[DFT-r2SCAN] ordered W0.25Mo0.75 in Cmmm, #65, -4.5% uniaxial deformation along [010], cell otherwise fixed: min. optical phonon freq. at Γ (imag. as negative) = 102.5 cm^-1
[PET-OMat-S (machine-learned potential)] CuPt-ordered In0.5Ga0.5Sb, under biaxial strain of +1% in the (0001) plane: min. optical phonon freq. at Γ (imag. as negative) = 30.39 cm^-1
[PBEsol+D3(BJ)] ZnCdAsI in P3m1, #156: min. optical phonon freq. at Γ (imag. as negative) = 37.06 cm^-1
[SevenNet-l3i5 (machine-learned potential)] Sn4GeSiO8 in P3m1, #156: min. optical phonon freq. at Γ (imag. as negative) = -177.9 cm^-1
[DFT-PBEsol] ordered AgCl0.6I0.4 in Immm, #71: min. optical phonon freq. at Γ (imag. as negative) = 19.58 cm^-1
[PET-OMAD-S (machine-learned potential)] CaC2-type lutetium dicarbide: min. optical phonon freq. at Γ (imag. as negative) = 297.6 cm^-1
[r2SCAN+D3(BJ)] trigonal tellurium in P3221, #154, under biaxial strain of -1.6% in the (0001) plane: min. optical phonon freq. at Γ (imag. as negative) = 87.40 cm^-1
[SevenNet-l3i5 (machine-learned potential)] intermetallic CaAu2ZrSn2 in R3m, #160: min. optical phonon freq. at Γ (imag. as negative) = 46.19 cm^-1
[DFT-PBEsol] Mg2GeSiN4 in Pc, #7: min. optical phonon freq. at Γ (imag. as negative) = 168.0 cm^-1, average high-frequency dielectric constant = 4.717, mean long-wavelength refractive index = 2.172
[DFT-PBEsol] intermetallic Th3Pb2 in P4/mbm, #127: min. optical phonon freq. at Γ (imag. as negative) = 50.10 cm^-1
[PET-OMat-S (machine-learned potential)] GeHfO3 in Amm2: min. optical phonon freq. at Γ (imag. as negative) = -217.4 cm^-1
[rev-vdW-DF2] hafnium tantalum carbide HfTaC2 in P4/mmm, #123: min. optical phonon freq. at Γ (imag. as negative) = 159.2 cm^-1
[PET-MAD-S 1.6 (machine-learned potential)] lanthanum aluminum germanide LaAl2Ge2 in P-3m1, #164, under biaxial strain of -1.5% in the (0001) plane: min. optical phonon freq. at Γ (imag. as negative) = 95.75 cm^-1
[RPBE] CuPt-ordered Ga2PAs in R3m, +2.25% biaxial strain in the (0001) plane: min. optical phonon freq. at Γ (imag. as negative) = 69.45 cm^-1
[DFT-PBEsol] β-NaS in P63/mmc, +1% biaxial strain in the (0001) plane: min. optical phonon freq. at Γ (imag. as negative) = 66.03 cm^-1
[MACE-MPA-0 (machine-learned potential)] Pt2Y2AsSb in R3m, #160: min. optical phonon freq. at Γ (imag. as negative) = 50.58 cm^-1